{"formula": "RbTlBr4", "sg": "P21/c", "xc": "DFT (PBEsol)", "average nearest-neighbor distance at the 4-coordinate Tl site [Å]": 2.726}
{"formula": "ordered In0.5Al0.5Tl2Sb3", "sg": "Cm", "xc": "DFT (PBE)", "average nearest-neighbor distance at the 4-coordinate Tl site [Å]": 2.922}
{"formula": "Tl3Ga3Se5Te", "sg": "Cm", "xc": "PBE+D3(BJ)", "average nearest-neighbor distance at the 4-coordinate Tl site [Å]": 2.765}
{"formula": "InTlAlAs3", "sg": "Cm", "xc": "r2SCAN meta-GGA", "average nearest-neighbor distance at the 4-coordinate Tl site [Å]": 2.696}